Computed values

Ti5In2 (space group C2/m), neutral Ti vacancy (site 2 of 3), 28-atom cell, Ti-rich by MACE-MPA-0 (machine-learned potential) => energy of formation 1.85 eV
LaAg2Zn (space group R-3m), neutral Zn-on-La antisite, 32-atom cell, from the pure elements by PET-OMAD-S (machine-learned potential) => energy of formation 1.68 eV
W7Mo (space group R-3m), neutral W vacancy (site 1 of 3), 32-atom cell, W-rich by r2SCAN (remark: doubtful) => energy of formation 3.63 eV
tetragonal Ag₃GaTe₄ (space group I-42m), neutral tellurium vacancy, 32-atom supercell, elemental reference states by LDA (remark: doubtful: it includes the strain energy of another functional's geometry) => energy of formation 1.30 eV